{"compound": "HRhS2", "space_group": "Pmn21", "method": "rVV10", "lowest zone-center optical phonon frequency (negative if imaginary) [cm⁻¹]": 95.19}
{"compound": "AlBr2I", "space_group": "P-1", "system": "at 2 GPa", "method": "PET-OMat-S+D3(BJ) (machine-learned potential)", "lowest zone-center optical phonon frequency (negative if imaginary) [cm⁻¹]": 43.10}
{"compound": "LuMoO4Br", "space_group": "P-1", "system": "+1.6% [001] uniaxial strain", "method": "PET-OMAD-S (machine-learned potential)", "lowest zone-center optical phonon frequency (negative if imaginary) [cm⁻¹]": 48.58}
{"compound": "Ni2AgSn2", "space_group": "P3m1", "method": "PBEsol", "lowest zone-center optical phonon frequency (negative if imaginary) [cm⁻¹]": 92.79, "phonon-limited basal-plane resistivity at 300 K [μΩ·cm]": 8.570, "phonon-limited resistivity along the c axis at 300 K [μΩ·cm]": 17.57, "electron-phonon coupling parameter": 0.196, "mean free path l_e of conduction electrons at 300 K [nm]": 13.67}
{"compound": "CuPt-ordered InSb0.5As0.5", "method": "PBEsol", "remark": "metallic, and in good metals electrons carry most of the heat; the lattice part leaves out scattering by electrons, so may be too high", "lowest zone-center optical phonon frequency (negative if imaginary) [cm⁻¹]": 34.92, "average lattice thermal conductivity at 300 K [W m-1 K-1]": 10.20, "in-plane (⊥ c) lattice thermal conductivity at 300 K [W m-1 K-1]": 10.17, "c-axis phonon thermal conductivity κ_ph at T = 300 K [W m-1 K-1]": 10.25, "κ_l,avg (300 K, no isotope scattering) [W m-1 K-1]": 10.24}
{"compound": "BaMgHg2Al2", "space_group": "P-3m1", "system": "on the lattice of BaMgAu2Al2", "method": "HSE06", "lowest zone-center optical phonon frequency (negative if imaginary) [cm⁻¹]": 44.66}
{"compound": "RbAgTe", "space_group": "P-6m2", "method": "PBEsol", "lowest zone-center optical phonon frequency (negative if imaginary) [cm⁻¹]": 63.26, "average lattice thermal conductivity at 300 K [W m-1 K-1]": 1.501, "in-plane (⊥ c) lattice thermal conductivity at 300 K [W m-1 K-1]": 1.881, "c-axis phonon thermal conductivity κ_ph at T = 300 K [W m-1 K-1]": 0.743, "κ_l,avg (300 K, no isotope scattering) [W m-1 K-1]": 1.514}
{"compound": "CsKS", "space_group": "R-3m", "system": "on the lattice of CsKSe", "method": "PBEsol", "lowest zone-center optical phonon frequency (negative if imaginary) [cm⁻¹]": 42.87, "mean clamped-ion dielectric constant": 3.333, "directionally averaged long-wavelength refractive index": 1.826, "birefringence Δn (n_e − n_o)": -0.028}
{"compound": "Sc2NiIn", "space_group": "P4/mmm", "method": "r2SCAN", "lowest zone-center optical phonon frequency (negative if imaginary) [cm⁻¹]": 101.4}
{"compound": "ZrAg2", "space_group": "I4/mmm", "method": "HSE06", "lowest zone-center optical phonon frequency (negative if imaginary) [cm⁻¹]": 134.5}
{"compound": "YTi2N3", "space_group": "P-3m1", "method": "PBEsol", "lowest zone-center optical phonon frequency (negative if imaginary) [cm⁻¹]": 164.3, "phonon-limited basal-plane resistivity at 300 K [μΩ·cm]": 24.05, "phonon-limited resistivity along the c axis at 300 K [μΩ·cm]": 24.84, "electron-phonon coupling parameter": 0.604, "mean free path l_e of conduction electrons at 300 K [nm]": 5.234}
{"compound": "TiTaNbIr", "space_group": "F-43m", "system": "-1.5% biaxial (001) strain at constant perpendicular cell length", "method": "PBEsol", "lowest zone-center optical phonon frequency (negative if imaginary) [cm⁻¹]": 166.1}
{"compound": "TiPt3", "space_group": "I4/mmm", "method": "PBEsol", "lowest zone-center optical phonon frequency (negative if imaginary) [cm⁻¹]": 106.3}
{"compound": "Hf4PtPd", "space_group": "P4/mmm", "method": "LDA", "lowest zone-center optical phonon frequency (negative if imaginary) [cm⁻¹]": 63.47}
{"compound": "NiZnGe", "space_group": "Pmmm", "method": "PBEsol", "lowest zone-center optical phonon frequency (negative if imaginary) [cm⁻¹]": 80.18}
{"compound": "CuAg2Pd", "space_group": "I4/mmm", "method": "r2SCAN", "lowest zone-center optical phonon frequency (negative if imaginary) [cm⁻¹]": 116.0}